Task: estimate the HISS result for silicon dangling bond with two Si neighbors and one O neighbor, near the interface between Si(001) and HfSiO$_4$ (0.6 Å into the Si from interface 2, the lower (001) face of Si against HfSiO4, total charge 0, reaction: Si• + H2O → Si-OH + H) (remark: one path at one site in one model; the bonds that change differ from those named; the released atom ends up bonded, not free; the products have a lower arrangement; not checked against measurements).
Answer: final-state energy on the reaction path, measured from the unreacted neutral dangling bond and isolated H$_2$O -0.32 eV